{"compound": "4H-SiC", "space_group": "P63mc", "system": "interstitial Ta, 4H polytype, charge +2, spin 1/2, about Cs symmetry", "method": "r2SCAN on HSE06 geometries", "summed spin population Σρ(C) [electrons]": 0.41, "summed spin population Σρ(Si) [electrons]": 0.22, "summed spin population Σρ(Ta) [electrons]": 0.37}